Calculated properties

Compound  Case  Theory  Substitution energy [eV]
ordered BiSbSe₁.₅Te₁.₅  S replacing Se (S_Se) (3-fold site) in a sheet, 1 out of 6  GGA-PBEsol  0.1